HSE06 (partly with r²SCAN force constants) + T-matrix and Boltzmann transport run on corundum (aluminum oxide), hydrogen incorporated on the oxygen sublattice (HO), q = +1, defect density 1×10²⁰ cm⁻³, without phonon-carrier scattering, orientational average (remark: the same calculation in r2SCAN missed its lab check on dopants that give free carriers; the defect's scattering is probably a little low) finished: lattice thermal conductivity at 300 K with defect scattering from force-constant changes only = 33.3 W/(m K)
HSE06 (partly with r²SCAN force constants) + T-matrix and Boltzmann transport run on carbon (C) [#227], substitutional nitrogen (NC), uncharged, spin moment 1 μB per defect, 1e20 defects per cm³ (remark: the same calculation in r2SCAN missed its lab check; leaves out scattering by the defect's spin or reorientation; from a small supercell, whose images affect the defect strongly) finished: lattice contribution to thermal conductivity at 300 K including boundary scattering with Lb = 20 nm = 70.5 W/(m K), lattice contribution to thermal conductivity at 300 K including boundary scattering with Lb = 100 nm = 224 W/(m K), lattice contribution to thermal conductivity at 300 K including boundary scattering with Lb = 1000 nm = 586 W/(m K)
HSE06 (partly with r²SCAN force constants) + T-matrix and Boltzmann transport run on zinc blende gallium(III) phosphide, fluorine interstitial (F_i), 1×10²⁰ cm⁻³ of defects in the -1 charge state, neglecting phonon-carrier scattering (remark: the same calculation in r2SCAN missed its lab check on dopants that give free carriers; the defect's scattering is probably a little low) finished: lattice thermal conductivity at 300 K with defect scattering from force-constant changes only (defect mass neglected) = 51.6 W/(m K)
PBEsol (partly with r²SCAN force constants) + T-matrix and Boltzmann transport run on alpha-gallium(III) oxide, carbon incorporated on the oxygen sublattice (CO), q = +4, C relaxed into a vacancy–C_i-like complex, phonon–electron scattering omitted, n_def = 1 × 10^20 cm^-3 (remark: the same calculation in r2SCAN missed its lab check on dopants that give free carriers; the defect's scattering is probably a little low) finished: κ_lat perpendicular to c at 300 K = 8.80 W/(m K), κL ∥ c at 300 K = 9.71 W/(m K)
HSE06 (partly with r²SCAN force constants) + T-matrix and Boltzmann transport run on wurtzite beryllia [#186], carbon incorporated on the beryllium sublattice (CBe), charge state -4, off-site C (interstitial–vacancy-like), free-carrier scattering neglected, directionally averaged (remark: the same calculation in r2SCAN missed its lab check on dopants that give free carriers; the defect's scattering is probably a little low) finished: kL (300 K, defect conc. 1e17 cm⁻³) = 381 W/(m K), κL at 300 K with 1 × 10¹⁸ defects/cm³ = 367 W/(m K), phononic thermal conductivity at 300 K with 1 × 10¹⁹ defects per cubic centimetre = 272 W/(m K), lattice thermal conductivity at 300 K for a defect concentration of 1 × 10²⁰ cm⁻³ = 95.5 W/(m K), lattice thermal conductivity at 300 K for a defect concentration of 1 × 10²¹ cm⁻³ = 24.3 W/(m K)
r²SCAN + T-matrix and Boltzmann transport run on bixbyite indium(III) oxide [#206], aluminum interstitial (Al_i), 1×10²⁰ cm⁻³ of defects in the +3 charge state, neglecting phonon-carrier scattering (remark: this method missed its lab check on dopants that give free carriers; the defect's scattering is probably a little low) finished: lattice contribution to thermal conductivity at 300 K including boundary scattering with Lb = 20 nm = 2.95 W/(m K), lattice contribution to thermal conductivity at 300 K including boundary scattering with Lb = 100 nm = 4.28 W/(m K), lattice contribution to thermal conductivity at 300 K including boundary scattering with Lb = 1000 nm = 6.77 W/(m K)
HSE06 (partly with r²SCAN force constants) + T-matrix and Boltzmann transport run on zinc blende gallium antimonide [#216], germanium incorporated on the antimony sublattice (GeSb), 1×10²⁰ cm⁻³ of defects in the -1 charge state, neglecting phonon-carrier scattering (remark: the same calculation in r2SCAN missed its lab check on dopants that give free carriers; the defect's scattering is probably a little low) finished: lattice thermal conductivity at 300 K with defect scattering from force-constant changes only = 38.3 W/(m K)
r²SCAN + T-matrix and Boltzmann transport run on wurtzite aluminum nitride, arsenic incorporated on the aluminum sublattice (AsAl), neutral charge state, isotropic average (remark: this method missed its lab check) finished: kL (300 K, defect conc. 1e17 cm⁻³) = 342 W/(m K), κL at 300 K with 1 × 10¹⁸ defects/cm³ = 327 W/(m K), phononic thermal conductivity at 300 K with 1 × 10¹⁹ defects per cubic centimetre = 255 W/(m K), lattice thermal conductivity at 300 K for a defect concentration of 1 × 10²⁰ cm⁻³ = 119 W/(m K), lattice thermal conductivity at 300 K for a defect concentration of 1 × 10²¹ cm⁻³ = 37.1 W/(m K)
r²SCAN + T-matrix and Boltzmann transport run on 4H-silicon carbide, bismuth incorporated on the carbon sublattice (BiC), 4H phase, 1×10²⁰ cm⁻³ defects on C h sites, charge state +1, without free-carrier scattering, orientationally averaged (remark: this method missed its lab check on dopants that give free carriers; the defect's scattering is probably a little low) finished: lattice contribution to thermal conductivity at 300 K including boundary scattering with Lb = 20 nm = 23.9 W/(m K), lattice contribution to thermal conductivity at 300 K including boundary scattering with Lb = 100 nm = 49.5 W/(m K), lattice contribution to thermal conductivity at 300 K including boundary scattering with Lb = 1000 nm = 75.8 W/(m K)
HSE06 (partly with r²SCAN force constants) + T-matrix and Boltzmann transport run on diamond-cubic germanium [#227], substitutional cadmium (CdGe), 1×10²⁰ cm⁻³ of defects in the -2 charge state, neglecting phonon-carrier scattering (remark: the same calculation in r2SCAN missed its lab check on dopants that give free carriers) finished: lattice contribution to thermal conductivity at 300 K including boundary scattering with Lb = 20 nm = 6.66 W/(m K), lattice contribution to thermal conductivity at 300 K including boundary scattering with Lb = 100 nm = 12.6 W/(m K), lattice contribution to thermal conductivity at 300 K including boundary scattering with Lb = 1000 nm = 21.2 W/(m K)
r²SCAN + T-matrix and Boltzmann transport run on rutile stannic oxide, hydrogen incorporated on the oxygen sublattice (HO), q = +1, defect density 1×10²⁰ cm⁻³, without phonon-carrier scattering, orientational average (remark: this method missed its lab check on dopants that give free carriers; the defect's scattering is probably a little low; rough, as a distortion around the defect is nearly unstable) finished: lattice contribution to thermal conductivity at 300 K including boundary scattering with Lb = 20 nm = 10.4 W/(m K), lattice contribution to thermal conductivity at 300 K including boundary scattering with Lb = 100 nm = 17.5 W/(m K), lattice contribution to thermal conductivity at 300 K including boundary scattering with Lb = 1000 nm = 24.6 W/(m K)
PBEsol (partly with r²SCAN force constants) + T-matrix and Boltzmann transport run on cubic boron nitride, molybdenum incorporated on the boron sublattice (MoB), q = +1, 2 unpaired spins, without phonon-carrier scattering (remark: the same calculation in r2SCAN missed its lab check on dopants that give free carriers; the defect's scattering is probably a little low; leaves out scattering by the defect's spin or reorientation; from a small supercell, whose images affect the defect strongly) finished: kL (300 K, defect conc. 1e17 cm⁻³) = 864 W/(m K), κL at 300 K with 1 × 10¹⁸ defects/cm³ = 833 W/(m K), phononic thermal conductivity at 300 K with 1 × 10¹⁹ defects per cubic centimetre = 689 W/(m K), lattice thermal conductivity at 300 K for a defect concentration of 1 × 10²⁰ cm⁻³ = 324 W/(m K), lattice thermal conductivity at 300 K for a defect concentration of 1 × 10²¹ cm⁻³ = 78.2 W/(m K)
HSE06 (partly with r²SCAN force constants) + T-matrix and Boltzmann transport run on wurtzite gallium(III) nitride [#186], phosphorus incorporated on the nitrogen sublattice (PN), neutral defects, 1 × 10²⁰ cm⁻³, directionally averaged (remark: the same calculation in r2SCAN missed its lab check) finished: phonon thermal conductivity at 300 K with the defect's mass mismatch but unchanged force constants = 231 W/(m K), lattice thermal conductivity at 300 K with defect scattering from force-constant changes only = 170 W/(m K)
r²SCAN + T-matrix and Boltzmann transport run on beta-Si3N4 [P63/m], Na on Si's site, charge -3, no free-carrier scattering, averaged over directions (remark: this method missed its lab check on dopants that give free carriers; the defect's scattering is probably a little low; this method makes the pure crystal's conductivity far too high) finished: kL (300 K, defect conc. 1e17 cm⁻³) = 204 W/(m K), κL at 300 K with 1 × 10¹⁸ defects/cm³ = 195 W/(m K), phononic thermal conductivity at 300 K with 1 × 10¹⁹ defects per cubic centimetre = 147 W/(m K), lattice thermal conductivity at 300 K for a defect concentration of 1 × 10²⁰ cm⁻³ = 65.2 W/(m K)
r²SCAN + T-matrix and Boltzmann transport run on zinc blende indium(III) phosphide, gadolinium incorporated on the indium sublattice (GdIn), zero net charge (remark: this method missed its lab check) finished: kL (300 K, defect conc. 1e17 cm⁻³) = 63.6 W/(m K), κL at 300 K with 1 × 10¹⁸ defects/cm³ = 59.2 W/(m K), phononic thermal conductivity at 300 K with 1 × 10¹⁹ defects per cubic centimetre = 43.0 W/(m K), lattice thermal conductivity at 300 K for a defect concentration of 1 × 10²⁰ cm⁻³ = 24.1 W/(m K), lattice thermal conductivity at 300 K for a defect concentration of 1 × 10²¹ cm⁻³ = 10.8 W/(m K)
r²SCAN + T-matrix and Boltzmann transport run on MgO [Fm-3m], Sb on Mg's site, charge +3, no free-carrier scattering, 1e20 defects/cm³ (remark: this method missed its lab check on dopants that give free carriers; the defect's scattering is probably a little low) finished: lattice thermal conductivity at 300 K with defect scattering from force-constant changes only = 43.8 W/(m K)
HSE06 (partly with r²SCAN force constants) + T-matrix and Boltzmann transport run on zinc blende boron phosphide [#216], germanium incorporated on the phosphorus sublattice (GeP), 1×10²⁰ cm⁻³ of defects in the -1 charge state, neglecting phonon-carrier scattering (remark: the same calculation in r2SCAN missed its lab check on dopants that give free carriers) finished: lattice contribution to thermal conductivity at 300 K including boundary scattering with Lb = 20 nm = 28.4 W/(m K), lattice contribution to thermal conductivity at 300 K including boundary scattering with Lb = 100 nm = 64.5 W/(m K), lattice contribution to thermal conductivity at 300 K including boundary scattering with Lb = 1000 nm = 116 W/(m K)
r²SCAN + T-matrix and Boltzmann transport run on ZB gallium(III) arsenide, sulfur incorporated on the arsenic sublattice (SAs), 1×10²⁰ cm⁻³ of defects in the +1 charge state, neglecting phonon-carrier scattering (remark: this method missed its lab check on dopants that give free carriers; the defect's scattering is probably a little low) finished: lattice thermal conductivity at 300 K with defect scattering from force-constant changes only = 38.2 W/(m K)
HSE06 (partly with r²SCAN force constants) + T-matrix and Boltzmann transport run on diamond cubic silicon, substitutional scandium (ScSi), 1×10²⁰ cm⁻³ defects in the +1 charge state, Sc displaced from the lattice site on relaxation, without phonon–carrier scattering (remark: the same calculation in r2SCAN missed its lab check on dopants that give free carriers; rough, as its electronic state depends on the k-points; rough, as it relaxed to another structure than r2SCAN's; that move may be an artifact of one k-point; rough, as its distortion may be an artifact of one k-point) finished: lattice contribution to thermal conductivity at 300 K including boundary scattering with Lb = 20 nm = 11.0 W/(m K), lattice contribution to thermal conductivity at 300 K including boundary scattering with Lb = 100 nm = 18.1 W/(m K), lattice contribution to thermal conductivity at 300 K including boundary scattering with Lb = 1000 nm = 25.4 W/(m K)
r²SCAN + T-matrix and Boltzmann transport run on c-boron arsenide, hydrogen interstitial (H_i), 1×10²⁰ cm⁻³ of defects in the -1 charge state, neglecting phonon-carrier scattering (remark: this method missed its lab check on dopants that give free carriers) finished: lattice thermal conductivity at 300 K with defect scattering from force-constant changes only (defect mass neglected) = 197 W/(m K)
r²SCAN + T-matrix and Boltzmann transport run on zinc blende aluminum arsenide, hafnium incorporated on the aluminum sublattice (HfAl), 1×10²⁰ cm⁻³ of defects in the +1 charge state, neglecting phonon-carrier scattering (remark: this method missed its lab check on dopants that give free carriers; the defect's scattering is probably a little low) finished: lattice contribution to thermal conductivity at 300 K including boundary scattering with Lb = 20 nm = 6.71 W/(m K), lattice contribution to thermal conductivity at 300 K including boundary scattering with Lb = 100 nm = 12.8 W/(m K), lattice contribution to thermal conductivity at 300 K including boundary scattering with Lb = 1000 nm = 19.5 W/(m K)
PBEsol (partly with r²SCAN force constants) + T-matrix and Boltzmann transport run on wurtzite ZnO [P63mc], As on O's site, neutral, 1 unpaired electron, 1e20 defects/cm³ (remark: the same calculation in r2SCAN missed its lab check; leaves out scattering by the defect's spin or reorientation; sensitive to a small gap between the defect's levels) finished: κ_lat perpendicular to c at 300 K = 21.8 W/(m K), κL ∥ c at 300 K = 26.4 W/(m K)
PBEsol (partly with r²SCAN force constants) + T-matrix and Boltzmann transport run on indium gallium zinc oxide (ZnInGaO4) [#160], hafnium incorporated on the zinc sublattice (HfZn), modeled as ordered, 1 x 10^20 defects per cm^3 of charge +2, ignoring phonon scattering by free carriers, mean over all directions (remark: the same calculation in r2SCAN missed its lab check on dopants that give free carriers; the real, disordered material conducts heat much less well) finished: phonon thermal conductivity at 300 K with the defect's mass mismatch but unchanged force constants = 18.4 W/(m K)
r²SCAN + T-matrix and Boltzmann transport run on zinc blende aluminium phosphide [#216], oxygen incorporated on the phosphorus sublattice (OP), +1 charge state, O displaced from the lattice site on relaxation, without phonon–carrier scattering (remark: this method missed its lab check on dopants that give free carriers; the defect's scattering is probably a little low) finished: kL (300 K, defect conc. 1e17 cm⁻³) = 106 W/(m K), κL at 300 K with 1 × 10¹⁸ defects/cm³ = 104 W/(m K), phononic thermal conductivity at 300 K with 1 × 10¹⁹ defects per cubic centimetre = 91.6 W/(m K), lattice thermal conductivity at 300 K for a defect concentration of 1 × 10²⁰ cm⁻³ = 50.9 W/(m K), lattice thermal conductivity at 300 K for a defect concentration of 1 × 10²¹ cm⁻³ = 18.9 W/(m K)
r²SCAN + T-matrix and Boltzmann transport run on cubic aluminum antimonide, tin incorporated on the antimony sublattice (SnSb), 1×10²⁰ cm⁻³ of defects in the -1 charge state, neglecting phonon-carrier scattering (remark: this method missed its lab check on dopants that give free carriers; the defect's scattering is probably a little low; the change in the bonds probably reaches beyond the atoms calculated) finished: lattice contribution to thermal conductivity at 300 K including boundary scattering with Lb = 20 nm = 5.68 W/(m K), lattice contribution to thermal conductivity at 300 K including boundary scattering with Lb = 100 nm = 15.2 W/(m K), lattice contribution to thermal conductivity at 300 K including boundary scattering with Lb = 1000 nm = 35.0 W/(m K)
r²SCAN + T-matrix and Boltzmann transport run on monoclinic zirconium dioxide [#14], hydrogen incorporated on the oxygen sublattice (HO), O site with CN = 3, q = +1, defect conc. 1E20/cm3, excl. free-carrier scattering, a axis shortest and c longest (remark: this method missed its lab check on dopants that give free carriers; the defect's scattering is probably a little low; the host's anharmonic force constants fit less well than usual) finished: lattice contribution to the thermal conductivity parallel to a at 300 K = 9.98 W/(m K), κph (∥ b, T = 300 K) = 11.6 W/(m K), phonon thermal conductivity normal to the (001) plane at 300 K = 8.85 W/(m K)
r²SCAN + T-matrix and Boltzmann transport run on monoclinic hafnia, carbon incorporated on the oxygen sublattice (CO), O site with CN = 3, charge q = +4, C off-site after optimization, akin to a close interstitial–vacancy pair, carrier scattering excluded, defect conc. 1E20/cm³, directional avg. (remark: this method missed its lab check on dopants that give free carriers; the host's anharmonic force constants fit less well than usual) finished: phonon thermal conductivity at 300 K with the defect's mass mismatch but unchanged force constants = 13.0 W/(m K)
HSE06 (partly with r²SCAN force constants) + T-matrix and Boltzmann transport run on zinc blende Ge0.5Si0.5, tantalum incorporated on the silicon sublattice (TaSi), ordered supercell, defect charge +1, Ta displaced from the lattice site, akin to a vacancy–interstitial complex, defect density 1e20 cm^-3, excluding scattering by free carriers (remark: the same calculation in r2SCAN missed its lab check on dopants that give free carriers; from a small supercell, whose images affect the defect strongly; the real, disordered material conducts heat much less well) finished: phonon thermal conductivity at 300 K with the defect's mass mismatch but unchanged force constants = 45.7 W/(m K), lattice thermal conductivity at 300 K with defect scattering from force-constant changes only = 41.9 W/(m K)